[DFT (r2SCAN)] Y₈ZnSe₄S₃ [No. 166]: Drude plasma energy ħΩ_p = 3.42 eV, root mean square (RMS) electron velocity on the Fermi surface = 4.71 ×10⁵ m/s, resistivity–mean free path product (ρλ) = 21.7 ×10⁻¹⁶ Ω m², min. plasma freq. = 2.92 eV, max. plasma freq. = 3.65 eV, resistivity–mean free path product along the best axis = 19.1 ×10⁻¹⁶ Ω m²
[DFT (r2SCAN)] MgCuAu2 [Fm-3m]: Drude plasma energy ħΩ_p = 8.67 eV, root mean square (RMS) electron velocity on the Fermi surface = 12.9 ×10⁵ m/s, resistivity–mean free path product (ρλ) = 8.52 ×10⁻¹⁶ Ω m²
[DFT (r2SCAN)] Pd-Cu-Ag compound PdCu₆Ag [No. 123]: Drude plasma energy ħΩ_p = 6.41 eV, root mean square (RMS) electron velocity on the Fermi surface = 8.93 ×10⁵ m/s, resistivity–mean free path product (ρλ) = 11.3 ×10⁻¹⁶ Ω m², min. plasma freq. = 6.41 eV, max. plasma freq. = 6.42 eV, resistivity–mean free path product along the best axis = 11.3 ×10⁻¹⁶ Ω m²
[DFT (r2SCAN)] AgMnTeO6 [P-31c]: Drude plasma energy ħΩ_p = 1.79 eV, root mean square (RMS) electron velocity on the Fermi surface = 2.18 ×10⁵ m/s, resistivity–mean free path product (ρλ) = 36.5 ×10⁻¹⁶ Ω m², min. plasma freq. = 1.44 eV, max. plasma freq. = 2.34 eV, resistivity–mean free path product along the best axis = 22.2 ×10⁻¹⁶ Ω m²
[DFT (r2SCAN)] Mn-Ni-Ga-Al compound Mn₃Ni₉Ga₃Al [No. 221]: Drude plasma energy ħΩ_p = 5.14 eV, root mean square (RMS) electron velocity on the Fermi surface = 4.26 ×10⁵ m/s, resistivity–mean free path product (ρλ) = 11.0 ×10⁻¹⁶ Ω m², spin polarisation of the current = 74 %
[DFT (r2SCAN)] Ba-Mg-Zn-Ga compound Ba₂Mg₄Zn₃Ga [No. 115]: Drude plasma energy ħΩ_p = 3.48 eV, root mean square (RMS) electron velocity on the Fermi surface = 4.61 ×10⁵ m/s, resistivity–mean free path product (ρλ) = 20.8 ×10⁻¹⁶ Ω m², min. plasma freq. = 2.20 eV, max. plasma freq. = 3.96 eV, resistivity–mean free path product along the best axis = 16.4 ×10⁻¹⁶ Ω m²
[DFT (r2SCAN)] CaAu2In [Fm-3m]: Drude plasma energy ħΩ_p = 6.97 eV, root mean square (RMS) electron velocity on the Fermi surface = 10.6 ×10⁵ m/s, resistivity–mean free path product (ρλ) = 11.1 ×10⁻¹⁶ Ω m²
[DFT (r2SCAN)] ordered Pt₃In₀.₇₅Ga₀.₂₅ [No. 123]: Drude plasma energy ħΩ_p = 4.15 eV, root mean square (RMS) electron velocity on the Fermi surface = 3.70 ×10⁵ m/s, resistivity–mean free path product (ρλ) = 11.6 ×10⁻¹⁶ Ω m², min. plasma freq. = 3.57 eV, max. plasma freq. = 4.41 eV, resistivity–mean free path product along the best axis = 10.4 ×10⁻¹⁶ Ω m²